First-principles data

When C-site N (NC) (site 1 of 6) in NbSiC2 (space group P3m1) (with 16.7% nitrogen) is calculated with DFT-r2SCAN, the lattice constant a is 3.183 Å, the lattice constant c is 16.55 Å, the mean distance from the doped site to its 4 nearest neighbours is 2.042 Å and the change in volume per atom is -1.415 %.
When TaRu3 (space group Pm-3m) is calculated with DFT-r2SCAN, the lattice constant a is 3.877 Å, the density is 13.79 g/cm³, the mean distance to the nearest neighbour is 2.742 Å and the shortest distance between two atoms is 2.742 Å.
When S-site P (PS) (site 4 of 4) in MgCd2S2Se (space group P3m1) (with 25% phosphorus) is calculated with DFT-PBE, the lattice constant a is 4.164 Å, the lattice constant c is 20.97 Å, the mean distance from the doped site to its 4 nearest neighbours is 2.592 Å and the change in volume per atom is -0.051 %.
When Cu substituting for Mg in La4MgOS6 (space group P63mc) (1 in 4) is calculated with DFT-PBE, the lattice constant a is 9.514 Å, the lattice constant c is 6.875 Å, the mean distance from the doped site to its 6 nearest neighbours is 2.734 Å and the change in volume per atom is -0.296 %.
When MgCdSSe (space group P3m1) is calculated with DFT-r2SCAN, the lattice constant a is 4.192 Å, the lattice constant c is 6.771 Å, the density is 3.993 g/cm³, the mean distance to the nearest neighbour is 2.502 Å and the shortest distance between two atoms is 2.445 Å.
We ran r2SCAN+D3(BJ) on P substituting for Se (site 2 of 7) in W4SSe7 (space group Pm) (1 in 14) and found that its lattice constant a is 5.688 Å, its lattice constant b is 3.285 Å, its lattice constant c is 12.83 Å, its mean distance from the doped site to its 3 nearest neighbours is 2.396 Å and its change in volume per atom is -1.104 %.
We ran DFT-PBEsol on Pt substituting for Co in hcp Co (space group P63/mmc) (2.78% Pt) and found that its lattice constant a is 2.469 Å, its lattice constant c is 3.979 Å, its mean distance from the doped site to its 12 nearest neighbours is 2.505 Å and its change in volume per atom is 1.627 %.
We ran DFT-r2SCAN on SnGeSi4 (space group C2221) and found that its lattice constant a is 5.668 Å, its lattice constant b is 16.96 Å, its lattice constant c is 5.657 Å, its density is 3.709 g/cm³, its mean distance to the nearest neighbour is 2.421 Å and its mean distance from Sn to its 4 nearest neighbours is 2.564 Å.
We ran DFT (LDA) on Al-site Zr (ZrAl) (site 3 of 3) in GaAl3O6 (space group R3) (1 of 12 replaced) and found that its lattice constant a is 4.862 Å, its lattice constant c is 13.07 Å, its mean distance from the doped site to its 6 nearest neighbours is 2.106 Å and its change in volume per atom is 3.303 %.
When Ni substituting for Hf in tetragonal SrHfO3 (space group I4/mcm) (1 in 8) is calculated with DFT-PBE, the lattice constant a is 5.744 Å, the lattice constant c is 8.271 Å, the mean distance from the doped site to its 6 nearest neighbours is 1.969 Å and the change in volume per atom is -2.440 %.
When S-site Cl (ClS) (next to 1 Mo and 2 W) in TaWMo2S8 (space group Pmm2) (1 of 16 replaced) is calculated with r2SCAN+rVV10, the lattice constant a is 3.216 Å, the lattice constant b is 12.12 Å, the lattice constant c is 5.573 Å, the mean distance from the doped site to its 3 nearest neighbours is 2.488 Å and the change in volume per atom is -1.463 %.
When GeSb2S2Te2 (space group R3m) is calculated with rev-vdW-DF2, the lattice constant a is 4.076 Å and the lattice constant c is 38.80 Å.